| Crystal | Space group | Case | Functional | Remark | Result |
|---|---|---|---|---|---|
| one Sb atom on free-standing pristine monolayer 1T-HfSe2 | - | - | HSE06+rVV10 on r²SCAN+rVV10 geometries | not checked against measurements; may not be converged | permeation barrier across the sheet, referenced to the landing site 2.72 eV |
| clean copper (111) surface | - | reaction [C4H9S]* + SiH3(NiPr2) → NiPr2* + [C4H9S]SiH3 (SiH3(NiPr2) = (diisopropylamino)silane) at a full inhibitor layer of butanethiol (bound by BuSH → C4H9S* + ½ H2; 6.1 per nm²), less one molecule per cell,, 1.48 nm² cell, gas at 10 Pa | transition-state theory on r²SCAN+rVV10 | not checked against measurements; a surface atom is drawn up, over an unknown barrier; from a constrained structure, not a true saddle; the final products' energy is unknown; with estimated vibrations | log10 of the net rate per site in s⁻¹ at 150 °C, ignoring competing reactions -36.4; log10 of the net rate per site in s⁻¹ at 250 °C, ignoring competing reactions -29.7; log10 of the net rate per site in s⁻¹ at 350 °C, ignoring competing reactions -25.1 |
| a parallel bilayer of ZrS2 on H-MoTe2 with its upper layer shifted 1/6 of the cell's long diagonal from AbA AbC stacking | - | sites lettered from the bottom, anions in capitals, strained to a common lattice, AbA BcA is at 1/3 | r²SCAN+rVV10 | not checked against measurements; rough, as the gap is nearly or fully closed | energy with respect to AbA BcA stacking 51.53 meV per unit cell; spacing of the atomic planes bounding the van der Waals gap 3.569 Å; Δφ (electrostatic potential in vacuum, above minus below) -305.9 mV |
| a-HfO2 slab with 6.7 surface OH per nm² | - | reaction C6H12BO3* + H* → C6H13BO3 at a full inhibitor layer of pinacolborane (bound by HBpin + H* → BC6H12O2* + H2; 3.3 per nm²), 1.19 nm² cell | r²SCAN+rVV10 | this method missed its lab check on layers' densities and losses; one patch of a glass that a learned potential made | kinetic barrier 1.15 eV; ΔE_rxn (adsorbed products) 0.70 eV; reaction energy with products at infinite separation 2.22 eV; E_des of the gaseous product 1.52 eV |
| the reaction TaHF4* + H* → TaF4* + H2* on Al-terminated Al3Ta(110) | - | - | rev-vdW-DF2 | - | Ta-H bond length in the transition state (breaking bond) 1.92 Å; transition-state H–H distance for the bond being formed 0.94 Å; ν_imag of the transition state (magnitude, slab frozen) 221 cm-1; Bader charge on the adsorbate in the transition state (net) -2.00 e; ZPE correction to the forward barrier 0.01 eV |
| Ga-doped wurtzite AlN with Ga on 50% of cation sites | - | stress-free, one quasi-random Al24Ga24N48 cell, uniform polarization reversal through the layered hexagonal structure | r²SCAN+rVV10 | - | average volume per cation in the transition-state structure 20.76 Å3; axial ratio c/a of the saddle-point configuration 1.340; calculated band gap (at the transition state) 2.8 eV |
| Mo5Si3 | I4/mcm | Mo-Si divacancy | RPBE | not checked against measurements | pair binding energy for Si vacancy and Mo vacancy (positive if bound) 0.00 eV |
| 5-layer stack of MoS2 in AbA BcB CbC BaB AcA stacking | - | sites lettered from the bottom, anions in capitals | r²SCAN+rVV10 | not checked against measurements | VB edge position at Γ relative to E_vac on the upper side -5.603 eV; VBM weight on layer 1 from the bottom 2 %; VBM weight on layer 2 from the bottom 11 %; VBM weight on layer 3 from the bottom 30 %; VBM weight on layer 4 from the bottom 42 %; VBM weight on layer 5 from the bottom 15 % |
| 4H-SiC(0001) with bilayer steps and an adsorbed H layer | - | reaction Al(CH3)3(g) + H* → Al(CH3)2* + CH4(g) (exchange with a surface group; the two bonds swap partners) at a surface C atom at a step's edge, 2.62 nm² cell | transition-state theory on HSE06-D3(BJ)//r²SCAN+rVV10 | not checked against measurements | log10 of the rate in s⁻¹ per unoccupied site for gas-phase reactant at 1 Torr crossing the barrier at 1100 °C -3.8; log10 of the rate in s⁻¹ per unoccupied site for gas-phase reactant at 1 Torr crossing the barrier at 1350 °C -3.0; log10 of the rate in s⁻¹ per unoccupied site for gas-phase reactant at 1 Torr crossing the barrier at 1600 °C -2.4; common logarithm of the rate constant in s⁻¹ for the adsorbed reactant to cross the barrier at 1100 °C 6.0; common logarithm of the rate constant in s⁻¹ for the adsorbed reactant to cross the barrier at 1350 °C 7.0; common logarithm of the rate constant in s⁻¹ for the adsorbed reactant to cross the barrier at 1600 °C 7.7 |
| the gas-phase protolysis SiCl4 + HN(CH3)2 → SiCl3N(CH3)2 + HCl | - | - | r²SCAN-D4//ωB97X-D3(BJ) | the same calculation in ωB97M-V missed its lab check on activation energies | ΔH‡ (298 K, singlet path, vs. separated reactants) 27.9 kJ mol⁻¹ |
| Rh(CH2CHCH) adsorbed on the Rh (211) facet | - | - | r²SCAN+rVV10//rev-vdW-DF2 | the same calculation in rev-vdW-DF2 missed its lab check; the slab's lower magnetic state isn't used | formation energy E_f with respect to solid rhodium and gaseous CH4 and H2 2.45 eV |
| aqueous cleavage of the Si-O bond of Si(OH)-O at a corner of the cube Si8O12, whose other corners bear H (a cluster model of SiO2) by HF | - | 3 further explicit waters, etchant at 1 mol/L, associative path | ωB97M-V/C-PCM//B3LYP-D4 | this method missed its lab check | activation free energy at 25 °C (largest rise from the reactants or any earlier minimum) 65.6 kJ mol⁻¹; lg(k/s⁻¹) per bond from Eyring theory at 25 °C and c(etchant) = 1 mol/L 1.3 |
| wurtzite BeO | P63mc | interstitial Cl, in the growth that favours it most, with chemical potentials relative to the elements of -1.2 eV for Cl | r²SCAN with HSE06 band edges | a lower state may be missing; an unsure finite-size correction; not checked against measurements | formation energy (charge +3, Fermi level at VBM) 6.38 eV; formation energy (charge +2, Fermi level at VBM) 6.20 eV |
| gaseous Si(OMe)3(O2CH) | - | name: (formato)trimethoxysilane | ωB97M-V//ωB97X-D3(BJ) | - | O 2p character of the vertically ionized orbital 78 %; H 1s character of the vertically ionized orbital 14 %; C 2p character of the vertically ionized orbital 7 %; hole-orbital RMS radius (vertical ionisation) 2.1 Å |
| amorphous In-Ga-Zn oxide (In:Ga:Zn = 1:1:4) | - | Ga atom (neighbours O at 1.85, 1.86, 1.87 and 1.90 Å; nearest metal Zn at 3.07 Å), defect-free, quenched sample 2 | LAK ΔSCF on r²SCAN geometries | not checked against measurements; a learned potential made the glass | ΔBE(Ga 2p) relative to the Ga mean in the defect-free film -0.07 eV |
| MoSi2 | I4/mmm | C11b structure, in uniaxial strain normal to (001), lateral lattice held | r2SCAN | past the first instability in r2SCAN | lowest vibrational frequency of a small supercell strained 12% in tension (rigid translations removed, imaginary shown as negative) -1.84 THz; lowest vibrational frequency of a small supercell strained 15% in tension (rigid translations removed, imaginary shown as negative) -3.17 THz |